According to DFT-HSE06, La4SeO (space group Cm) (remark: doubtful: it includes the strain energy of another functional's geometry) has a formation energy of -1.48 eV per atom. At the optB88-vdW level, NaSrP (space group F-43m) shows a formation energy of -0.96 eV per atom. At the MS-B86bl level, HgMg2SSe2 (space group P3m1) shows a formation energy of -0.95 eV per atom. According to DFT-HSE06, Pt3Zn5 (space group Cmmm) (remark: doubtful: it includes the strain energy of another functional's geometry) has a formation energy of -0.59 eV per atom.